First-principles data

Mo3Pt5 in P4/mmm by PET-OMat-S (machine-learned potential) -> formation energy -0.33 eV/atom
Ag3Mn3VS8 in No. 166, -0.75% equibiaxial strain in (0001) by SevenNet-l3i5 (machine-learned potential) -> volume 18.6 Å³/atom
SrCF in No. 12, -1.5% equibiaxial strain in (001) by HSE06 -> computed band gap 5.10 eV
Sn5Ge10Si in No. 156 by vdW-DF-C09 (remark: doubtful: it includes the strain energy of another functional's geometry) -> formation energy 0.08 eV/atom
PbHfSe3 in No. 38 by PBEsol -> volume 28.2 Å³/atom
Cs2PoI6 in No. 225, +4.5% equibiaxial strain in (110) by r2SCAN -> energy relative to the unstrained cell 10.53 meV/atom, mean in-plane stress, positive in tension 0.695 GPa
WCu6Al5 in No. 65 by HSE06 -> density of states within about 0.4 eV of the Fermi level 0.258 states/eV per atom
Pt4Cu3 in No. 139 by PET-MAD-S 1.6 (machine-learned potential) -> elastic constant C44 87.04 GPa, Poisson's ratio (Hill average) 0.333, longitudinal speed of sound in a polycrystal 4.222 km/s, transverse speed of sound in a polycrystal 2.111 km/s, elastic Debye temperature 294.2 K
C6H6IP in No. 11, -2.4% uniaxial deformation along [010], cell otherwise fixed by rVV10 -> computed smallest direct gap 2.689 eV
4H-zinc sulphide, sheared by +1.8% between the [0001] and [1-100] axes by MACE-MPA-0 (machine-learned potential) -> energy relative to the unstrained cell 0.537 meV/atom, shear stress 0.470 GPa
ScSeCl in No. 59 by optPBE-vdW -> formation energy -2.03 eV/atom
C18H10Cl2 in No. 2, at 1 gigapascals by HSE06+D3 -> computed band gap 1.72 eV
Fe2CoNi in No. 123 by r2SCAN+SOC -> magnetic moment 1.97 μB/atom
C10H6Ga2F4N4 in No. 12, +3% uniaxial deformation along [001] by rVV10 -> volume 11.9 Å³/atom
silver bismuth telluride in No. 122 by N12-SX -> computed band gap 1.26 eV [expt.: AgBiTe2 (rocksalt (B1), Fm-3m): band gap 0.3 eV]
Fe4MnPd2Ni in No. 123 by PBEsol -> volume 12.4 Å³/atom
Cr3FeS4 in No. 121 by r2SCAN (remark: doubtful: the cell isn't fully relaxed) -> magnetic moment 1.90 μB/atom
In3NbO7 in No. 20 by HSE06 -> computed band gap 2.71 eV
indium(III) antimonide in No. 63, +2% biaxial (100) strain at constant perpendicular cell length by HSE06 -> computed band gap 0.00 eV [expt.: unstrained InSb (F-43m): band gap 0.17 eV (298 K)]
AcFeO6Br in No. 149 by PBEsol -> density of states within about 0.2 eV of the Fermi level 0.481 states/eV per atom, spin polarisation near the Fermi level -99.64 %, largest spin moment on one atom 1.593 μB
TaCoSi in No. 129 by RPA@r2SCAN -> energy relative to the F-43m order 541.5 meV/atom
LaScAl2O6 in No. 164 by r2SCAN -> electron effective mass 2.23 m_e
Cd4Pd2GaAl in No. 187, in the unit cell of Mg4Pd2GaAl by mBEEF -> density of states within about 0.2 eV of the Fermi level 0.213 states/eV per atom
UAu2Si2 in No. 129 by rVV10 (remark: not the ground state; doubtful: it includes the strain energy of another functional's geometry) -> formation energy -0.12 eV/atom
Rh5PtNi4 in No. 156 by HSE06 (remark: doubtful: the cells may be in different spin or electronic states, so their differences needn't come from the stated change) -> density of states within about 0.2 eV of the Fermi level 0.445 states/eV per atom, spin polarisation near the Fermi level 4.43 %, largest spin moment on one atom 1.269 μB
W4Te7S in No. 6, +0.75% equibiaxial strain in (001) by optB88-vdW -> density of states within about 0.4 eV of the Fermi level 0.281 states/eV per atom
CaCdNb4O12 in No. 12 by PBEsol -> volume 12.8 Å³/atom
CoNi4Cu3 in No. 10, -1% equibiaxial strain in (001) by WC -> magnetic moment 0.41 μB/atom
Pd7In in I4/mmm by GFN1-xTB (tight binding) -> volume 15.9 Å³/atom
ZrFeCo4 in F-43m, -2.4% biaxial strain in the (001) plane by LDA -> volume 11.5 Å³/atom
rhombohedral double perovskite Ba2BiSbO6, +0.5% equibiaxial strain in (0001) by r2SCAN -> onset of strong absorption (10 per μm) 3.269 eV, reflectance at 589 nm 16.11 %, refractive index at 589 nm 2.341, extinction coefficient at 589 nm 0.000, refractive index at 193 nm 2.159, extinction coefficient at 193 nm 0.851
C11H17NO3 in No. 1, at 4 gigapascals by DD-RSH-CAM -> computed band gap 7.40 eV